Formula; Case; Method; Remark; Result
hydroxylated (101) face of α-cristobalite SiO2 with 4.9 OH nm⁻² present as single silanols; "band of the antisymmetric N-C stretch of CH3 bonded to N (mixed with the rock of CH3 bonded to N; skeletal bend at Si bonded to C, two N and O; the lower in wavenumber of 2 such; one mode per cell) at the reacting site after the step O-H* + SiMe2(NMe2)2 → O-SiMe(NMe2)2* + CH4, 1.6 nm² surface cell"; r2SCAN+rVV10; "such values missed their lab check in r2SCAN+rVV10; the product may have lower forms"; harmonic wavenumber 1158 cm-1
the gas-phase reaction Al(CH3CH(CH2)CH3)Cl2 → Al(CH3CHCH2)Cl2 + CH3; -; a collision-limit estimate on PBE0-D3(BJ) with Lindemann falloff; not checked against measurements; log10 of an upper bound on the rate constant in s⁻¹ (300 °C, in 100 Pa of N2) -9.8
an O vacancy with added F near the interface of amorphous SiO2 on amorphous InGaZnO4; 1.6 Å into the amorphous SiO2 from interface 1; DFT-r2SCAN; "one site in one model; includes a wider rearrangement of the stack; not checked against measurements"; "passivation reaction energy (negative if exothermic) exchanging atoms with F2 molecules (Fermi level at mid-gap of amorphous InGaZnO4) -3.89 eV; passivation reaction energy (negative if exothermic) from HF, releasing 1/2 H2 (Fermi level at mid-gap of amorphous InGaZnO4) -1.07 eV"
bare Ru(0001); "reaction [C4H9O3P]H* + HfCp(NMe2)3 → [C4H9O3P]Hf(C5H5)(NMe2)2* + HNMe2 (HfCp(NMe2)3 = (cyclopentadienyl)tris(dimethylamido)hafnium) at a full inhibitor layer of butylphosphonic acid (bound by BuPO3H2 → PC4H10O3* + ½ H2; 5.7 per nm²), less one molecule per cell,, 1.57 nm² cell"; rev-vdW-DF2//r2SCAN+rVV10; "not checked against measurements; a spectator ligand has slipped on or left its metal; the reference layer relaxed to a lower form"; reaction energy (from the separated reactants to the adsorbed products) 1.86 eV
ZrO2:Al,Sc (P21/c monoclinic), Al on 6.25% and Sc on 6.25% of cation sites, compensating vacancies on 3.12% of O sites; cell and ions relaxed to zero stress, single Zr28Al2Sc2O62 SQS cell; DFT-HSE06; -; "mean static permittivity (at fixed strain) 22.9; lowest principal static permittivity (at fixed strain) 17.1; middle principal static permittivity (at fixed strain) 20.1; highest principal static permittivity (at fixed strain) 31.4"
Si(100)-(2×1) with two H per dimer, one on each dimer atom; reaction Si-H* + HfCpCl3 → Si-Cl* + HfH(C5H5)Cl2 (HfCpCl3 = trichloro(cyclopentadienyl)hafnium), surface cell area 1.18 nm²; ωB97M-V//r2SCAN+rVV10; not checked against measurements; "reaction energy (from the separated reactants to the adsorbed products) 0.29 eV; reaction energy (from the separated reactants to the separated products) 0.99 eV; desorption energy of the gaseous product 0.70 eV"
bare Co(0001); "C atom (in C4H10Al; bonded to 2 H, C and Al; C-C 1.53 Å, C-Al 1.98 Å) of reacted AlEt3 (split into C4H10Al (on Co) and C2H5 (on Co)), coverage 1.19 per nm²"; PBEsol ΔSCF on r2SCAN+rVV10 geometries; "its lab check passed, but had no case like this; other products may be lower; the hole is probably overscreened in this small cell"; core-level C 1s binding energy (from the Fermi level, calibrated to one measured line) 283.60 eV
Σ5 (430)/(100)[001] asymmetric tilt grain boundary in bcc W; -; DFT-r2SCAN; not checked against measurements; "work of separation to the crystal's plain, relaxed faces 5.36 J/m²; work of cleaving the perfect crystal on the boundary's planes 8.19 J/m²"
bare Mo(110) versus α-cristobalite SiO2(101) with 4.9 Si-H per nm²; initial uptake of MoOCl4 with no inhibitor, precursor at 10 Pa; transition-state theory on rev-vdW-DF2//r2SCAN+rVV10 (no better than guessing on published processes); "this method missed its lab check on sticking probabilities; first steps on ideal surfaces, not a film's selectivity; the limits are for a further step that takes 1 s or no time; this approach missed its lab check on selectivity; uptake on Mo(110) may be too high"; "lower limit of log10 of the uptake rate on Mo(110) over that on H-terminated cristobalite (250 °C) 12; lower limit of log10 of the uptake rate on Mo(110) over that on H-terminated cristobalite (400 °C) 10.3; lower limit of log10 of the uptake rate on Mo(110) over that on H-terminated cristobalite (550 °C) 9.2; upper limit of log10 of the uptake rate on Mo(110) over that on H-terminated cristobalite (250 °C) 14.8; upper limit of log10 of the uptake rate on Mo(110) over that on H-terminated cristobalite (400 °C) 15.4; upper limit of log10 of the uptake rate on Mo(110) over that on H-terminated cristobalite (550 °C) 15.8"
aqueous species RhCl2(H2O)4⁺; singlet state, octahedral geometry; B3LYP-D4/C-PCM with 12 explicit outer waters; -; "mean bond length from Rh to Cl 2.351 Å; mean bond length from Rh to water 2.074 Å; number of hydrogen bonds donated to the outer waters 8; number of hydrogen bonds accepted from the outer waters 5"
gaseous ZrO2; name: zirconium dioxide; ωB97M-V//ωB97X-D3(BJ); not checked against measurements; "vertical ionization energy 9.23 eV; vertical electron affinity 1.48 eV; adiabatic electron affinity 1.54 eV; anion vertical detachment energy 1.61 eV"
amorphous oxide of In and Zn in the atomic ratio 1:3; "O atom (bonded to 1 In and 3 Zn; 2.82 Å from the defect) at an O vacancy holding two H (charge +2; as one H on metal and a hydroxyl; the missing O was bonded to 1 In and 3 Zn; nearest metals Zn at 2.0 Å, Zn at 2.3 Å, Zn at 2.4 Å, In at 2.4 Å and Zn at 3.2 Å)"; LAK on r2SCAN geometries; "such values missed their lab check; a learned potential made the glass"; quadrupole coupling C_Q of ¹⁷O 1.44 MHz